Ga0.875In0.125As/In0.125Al0.8125Ga0.0625As0.75Sb0.25 heterostructure (substrate: GaAs(001))
functional: HSE06 + spin-orbit coupling
E_c(In0.125Al0.8125Ga0.0625As0.75Sb0.25) - E_c(Ga0.875In0.125As): 0.248 eV
E_v(Ga0.875In0.125As) - E_v(In0.125Al0.8125Ga0.0625As0.75Sb0.25): 0.0123 eV
theoretical band gap E_g of Ga0.875In0.125As: 1.09 eV
theoretical band gap E_g of In0.125Al0.8125Ga0.0625As0.75Sb0.25: 1.35 eV

SrSnO3/LaScO3 heterostructure (substrate: CaZr0.5Sn0.5O3(001))
functional: a dielectric-dependent hybrid + spin-orbit coupling
remark: this method failed a lab check: barrier for electrons
E_c(LaScO3) - E_c(SrSnO3): 2.37 eV

In0.6875Ga0.3125As/In0.375Al0.125Ga0.5As0.8125Sb0.1875 on GaSb(001)
functional: HSE06 + spin-orbit coupling
E_c(In0.375Al0.125Ga0.5As0.8125Sb0.1875) - E_c(In0.6875Ga0.3125As): 0.268 eV
E_v(In0.6875Ga0.3125As) - E_v(In0.375Al0.125Ga0.5As0.8125Sb0.1875): -0.130 eV
theoretical band gap E_g of In0.6875Ga0.3125As: 0.163 eV
theoretical band gap E_g of In0.375Al0.125Ga0.5As0.8125Sb0.1875: 0.301 eV

Ga0.75In0.25Sb/Ga0.5Al0.5Sb heterostructure (substrate: GaSb(001))
functional: HSE06 + spin-orbit coupling
E_c(Ga0.5Al0.5Sb) - E_c(Ga0.75In0.25Sb): 0.487 eV
E_v(Ga0.75In0.25Sb) - E_v(Ga0.5Al0.5Sb): 0.297 eV
theoretical band gap E_g of Ga0.75In0.25Sb: 0.400 eV
theoretical band gap E_g of Ga0.5Al0.5Sb: 1.18 eV

In0.75Ga0.25As/GaAs0.3125Sb0.6875 on InP(001)
functional: HSE06 + spin-orbit coupling
E_c(GaAs0.3125Sb0.6875) - E_c(In0.75Ga0.25As): 0.700 eV
E_v(In0.75Ga0.25As) - E_v(GaAs0.3125Sb0.6875): -0.496 eV
theoretical band gap E_g of In0.75Ga0.25As: 0.448 eV
theoretical band gap E_g of GaAs0.3125Sb0.6875: 0.652 eV

In0.25Ga0.75As/In0.125Al0.0625Ga0.8125As on In0.125Al0.0625Ga0.8125As(001)
functional: HSE06 + spin-orbit coupling
E_c(In0.125Al0.0625Ga0.8125As) - E_c(In0.25Ga0.75As): 0.155 eV
E_v(In0.25Ga0.75As) - E_v(In0.125Al0.0625Ga0.8125As): 0.0808 eV
theoretical band gap E_g of In0.25Ga0.75As: 0.914 eV
theoretical band gap E_g of In0.125Al0.0625Ga0.8125As: 1.15 eV

Ga0.6875In0.3125As/In0.9375Al0.0625As0.375P0.625 heterostructure (substrate: In0.75Al0.25As(001))
functional: HSE06 + spin-orbit coupling
E_c(In0.9375Al0.0625As0.375P0.625) - E_c(Ga0.6875In0.3125As): 0.245 eV
E_v(Ga0.6875In0.3125As) - E_v(In0.9375Al0.0625As0.375P0.625): 0.394 eV
theoretical band gap E_g of Ga0.6875In0.3125As: 0.364 eV
theoretical band gap E_g of In0.9375Al0.0625As0.375P0.625: 1.00 eV

Cd0.4375Mg0.5625S0.9375Se0.0625/Cd0.5Zn0.5Se heterostructure (substrate: InP(110))
functional: HSE06 + spin-orbit coupling
E_c(Cd0.5Zn0.5Se) - E_c(Cd0.4375Mg0.5625S0.9375Se0.0625): -0.360 eV
E_v(Cd0.4375Mg0.5625S0.9375Se0.0625) - E_v(Cd0.5Zn0.5Se): -0.831 eV
theoretical band gap E_g of Cd0.4375Mg0.5625S0.9375Se0.0625: 2.94 eV
theoretical band gap E_g of Cd0.5Zn0.5Se: 1.75 eV

Ga0.5In0.5P/In0.5Al0.5As0.4375P0.5625 heterostructure (substrate: GaAs(001))
functional: HSE06 + spin-orbit coupling
E_c(In0.5Al0.5As0.4375P0.5625) - E_c(Ga0.5In0.5P): 0.0759 eV
E_v(Ga0.5In0.5P) - E_v(In0.5Al0.5As0.4375P0.5625): -0.0538 eV
theoretical band gap E_g of Ga0.5In0.5P: 1.94 eV
theoretical band gap E_g of In0.5Al0.5As0.4375P0.5625: 1.96 eV

Cd0.6875Zn0.3125Se/Hg0.25Zn0.25Cd0.1875Mg0.3125Se heterostructure (substrate: InP(001))
functional: HSE06 + spin-orbit coupling
E_c(Hg0.25Zn0.25Cd0.1875Mg0.3125Se) - E_c(Cd0.6875Zn0.3125Se): -0.0833 eV
E_v(Cd0.6875Zn0.3125Se) - E_v(Hg0.25Zn0.25Cd0.1875Mg0.3125Se): 0.0744 eV
theoretical band gap E_g of Cd0.6875Zn0.3125Se: 1.56 eV
theoretical band gap E_g of Hg0.25Zn0.25Cd0.1875Mg0.3125Se: 1.55 eV

Ge/Si0.25Ge0.6875Sn0.0625 heterostructure (substrate: Ge(001))
functional: HSE06 + spin-orbit coupling
E_c(Si0.25Ge0.6875Sn0.0625) - E_c(Ge): 0.0253 eV
E_v(Ge) - E_v(Si0.25Ge0.6875Sn0.0625): 0.0898 eV
theoretical band gap E_g of Ge: 0.716 eV
theoretical band gap E_g of Si0.25Ge0.6875Sn0.0625: 0.831 eV

Ga0.3125Al0.6875As/Al0.625Ga0.375As0.6875P0.3125 heterostructure (substrate: AlP(001))
functional: HSE06 + spin-orbit coupling
E_c(Al0.625Ga0.375As0.6875P0.3125) - E_c(Ga0.3125Al0.6875As): -0.0222 eV
E_v(Ga0.3125Al0.6875As) - E_v(Al0.625Ga0.375As0.6875P0.3125): 0.150 eV
theoretical band gap E_g of Ga0.3125Al0.6875As: 1.65 eV
theoretical band gap E_g of Al0.625Ga0.375As0.6875P0.3125: 1.77 eV

Bi0.5Y0.5LuO3/PbTi0.25Zr0.75O3 heterostructure (substrate: CaZrO3(001))
functional: a dielectric-dependent hybrid + spin-orbit coupling
remark: this method failed a lab check: barrier for electrons
E_c(PbTi0.25Zr0.75O3) - E_c(Bi0.5Y0.5LuO3): -1.74 eV

In0.1875Ga0.8125As0.0625P0.9375/In0.5625Ga0.4375As0.8125P0.1875 on GaAs(001)
functional: HSE06 + spin-orbit coupling
E_c(In0.5625Ga0.4375As0.8125P0.1875) - E_c(In0.1875Ga0.8125As0.0625P0.9375): -0.522 eV
E_v(In0.1875Ga0.8125As0.0625P0.9375) - E_v(In0.5625Ga0.4375As0.8125P0.1875): -0.430 eV
theoretical band gap E_g of In0.1875Ga0.8125As0.0625P0.9375: 1.84 eV
theoretical band gap E_g of In0.5625Ga0.4375As0.8125P0.1875: 0.889 eV

SrHfO3/Pb0.5Sr0.5HfO3 heterostructure (substrate: KTa0.75Nb0.25O3(001))
functional: a dielectric-dependent hybrid + spin-orbit coupling
remark: this method failed a lab check: barrier for electrons
E_c(Pb0.5Sr0.5HfO3) - E_c(SrHfO3): -1.26 eV

AlN/Al0.875In0.125N heterostructure (substrate: Al0.875In0.125N(0001))
functional: HSE06 + spin-orbit coupling
E_c(Al0.875In0.125N) - E_c(AlN): -0.788 eV
theoretical band gap E_g of AlN: 5.25 eV
theoretical band gap E_g of Al0.875In0.125N: 4.40 eV

Ga0.1875In0.8125As/Al0.3125In0.6875As heterostructure (substrate: In0.625Al0.375As(001))
functional: HSE06 + spin-orbit coupling
E_c(Al0.3125In0.6875As) - E_c(Ga0.1875In0.8125As): 0.390 eV
E_v(Ga0.1875In0.8125As) - E_v(Al0.3125In0.6875As): 0.188 eV
theoretical band gap E_g of Ga0.1875In0.8125As: 0.412 eV
theoretical band gap E_g of Al0.3125In0.6875As: 0.990 eV

In0.3125Ga0.6875P/Al0.1875Ga0.8125As0.25P0.75 on GaAs(001)
functional: HSE06 + spin-orbit coupling
E_c(Al0.1875Ga0.8125As0.25P0.75) - E_c(In0.3125Ga0.6875P): -0.149 eV
E_v(In0.3125Ga0.6875P) - E_v(Al0.1875Ga0.8125As0.25P0.75): -0.0909 eV
theoretical band gap E_g of In0.3125Ga0.6875P: 1.96 eV
theoretical band gap E_g of Al0.1875Ga0.8125As0.25P0.75: 1.72 eV

Al0.125Ga0.875As/GaAs0.125P0.875 on GaAs(001)
functional: HSE06 + spin-orbit coupling
E_c(GaAs0.125P0.875) - E_c(Al0.125Ga0.875As): 0.0135 eV
E_v(Al0.125Ga0.875As) - E_v(GaAs0.125P0.875): 0.162 eV
theoretical band gap E_g of Al0.125Ga0.875As: 1.44 eV
theoretical band gap E_g of GaAs0.125P0.875: 1.61 eV

GaAs/AlP0.125As0.875 heterostructure (substrate: GaAs(001))
functional: HSE06 + spin-orbit coupling
E_c(AlP0.125As0.875) - E_c(GaAs): 0.0344 eV
E_v(GaAs) - E_v(AlP0.125As0.875): 0.635 eV
theoretical band gap E_g of GaAs: 1.30 eV
theoretical band gap E_g of AlP0.125As0.875: 1.97 eV

Hg0.4375Cd0.5625S/GaAs0.125P0.3125Sb0.5625 on Hg0.4375Cd0.5625S(110)
functional: HSE06 + spin-orbit coupling
remark: this method failed a lab check: barrier for electrons
E_c(GaAs0.125P0.3125Sb0.5625) - E_c(Hg0.4375Cd0.5625S): 0.899 eV

Ge0.9375Si0.0625/Ge0.1875Si0.8125 heterostructure (substrate: Si(001))
functional: HSE06 + spin-orbit coupling
E_c(Ge0.1875Si0.8125) - E_c(Ge0.9375Si0.0625): -0.304 eV
E_v(Ge0.9375Si0.0625) - E_v(Ge0.1875Si0.8125): 0.786 eV
theoretical band gap E_g of Ge0.9375Si0.0625: 0.498 eV
theoretical band gap E_g of Ge0.1875Si0.8125: 0.980 eV

Mg0.5Hg0.5Se/CdSe heterostructure (substrate: ZnTe(001))
functional: HSE06 + spin-orbit coupling
E_c(CdSe) - E_c(Mg0.5Hg0.5Se): 0.0568 eV
E_v(Mg0.5Hg0.5Se) - E_v(CdSe): -0.0490 eV
theoretical band gap E_g of Mg0.5Hg0.5Se: 1.37 eV
theoretical band gap E_g of CdSe: 1.38 eV

Ga0.125In0.875P/Ga0.4375In0.5625P heterostructure (substrate: Ga0.125In0.875P(001))
functional: HSE06 + spin-orbit coupling
E_c(Ga0.4375In0.5625P) - E_c(Ga0.125In0.875P): 0.171 eV
E_v(Ga0.125In0.875P) - E_v(Ga0.4375In0.5625P): -0.120 eV
theoretical band gap E_g of Ga0.125In0.875P: 1.45 eV
theoretical band gap E_g of Ga0.4375In0.5625P: 1.50 eV

GaAs/Al0.8125Ga0.1875As0.8125P0.1875 on GaAs(001)
functional: HSE06 + spin-orbit coupling
E_c(Al0.8125Ga0.1875As0.8125P0.1875) - E_c(GaAs): 0.105 eV
E_v(GaAs) - E_v(Al0.8125Ga0.1875As0.8125P0.1875): 0.538 eV
theoretical band gap E_g of GaAs: 1.30 eV
theoretical band gap E_g of Al0.8125Ga0.1875As0.8125P0.1875: 1.95 eV

In0.25Al0.75As0.5P0.5/Al0.875In0.125P heterostructure (substrate: GaAs(001))
functional: HSE06 + spin-orbit coupling
E_c(Al0.875In0.125P) - E_c(In0.25Al0.75As0.5P0.5): -0.316 eV
E_v(In0.25Al0.75As0.5P0.5) - E_v(Al0.875In0.125P): 0.227 eV
theoretical band gap E_g of In0.25Al0.75As0.5P0.5: 2.04 eV
theoretical band gap E_g of Al0.875In0.125P: 1.95 eV

SrSnO3/KTaO3 heterostructure (substrate: SrSnO3(001))
functional: a dielectric-dependent hybrid + spin-orbit coupling
remark: this method failed a lab check: barrier for electrons
E_c(KTaO3) - E_c(SrSnO3): -0.124 eV

Al0.3125Ga0.6875As0.8125Sb0.1875/AlAs on In0.1875Al0.8125As(001)
functional: HSE06 + spin-orbit coupling
E_c(AlAs) - E_c(Al0.3125Ga0.6875As0.8125Sb0.1875): -0.110 eV
E_v(Al0.3125Ga0.6875As0.8125Sb0.1875) - E_v(AlAs): 0.601 eV
theoretical band gap E_g of Al0.3125Ga0.6875As0.8125Sb0.1875: 1.38 eV
theoretical band gap E_g of AlAs: 1.87 eV

Ga0.8125Al0.1875P/Al0.9375In0.0625P heterostructure (substrate: Ga0.8125Al0.1875P(001))
functional: HSE06 + spin-orbit coupling
E_c(Al0.9375In0.0625P) - E_c(Ga0.8125Al0.1875P): -0.475 eV
E_v(Ga0.8125Al0.1875P) - E_v(Al0.9375In0.0625P): 0.391 eV
theoretical band gap E_g of Ga0.8125Al0.1875P: 2.24 eV
theoretical band gap E_g of Al0.9375In0.0625P: 2.16 eV

Hg0.3125Mg0.6875Se0.1875Te0.8125/MgTe heterostructure (substrate: Hg0.625Zn0.375Te(001))
functional: HSE06 + spin-orbit coupling
E_c(MgTe) - E_c(Hg0.3125Mg0.6875Se0.1875Te0.8125): 1.07 eV
E_v(Hg0.3125Mg0.6875Se0.1875Te0.8125) - E_v(MgTe): 0.367 eV
theoretical band gap E_g of Hg0.3125Mg0.6875Se0.1875Te0.8125: 1.59 eV
theoretical band gap E_g of MgTe: 3.02 eV

Zn0.125Cd0.375Mg0.5Te/Al0.1875In0.8125Sb heterostructure (substrate: Cd0.3125Mg0.6875Te(110))
functional: HSE06 + spin-orbit coupling
remark: this method failed a lab check: barrier for electrons
E_c(Al0.1875In0.8125Sb) - E_c(Zn0.125Cd0.375Mg0.5Te): -0.650 eV

Al0.875In0.125N/GaN heterostructure (substrate: GaN(0001))
functional: HSE06 + spin-orbit coupling
E_c(GaN) - E_c(Al0.875In0.125N): -0.651 eV
theoretical band gap E_g of Al0.875In0.125N: 4.34 eV
theoretical band gap E_g of GaN: 3.22 eV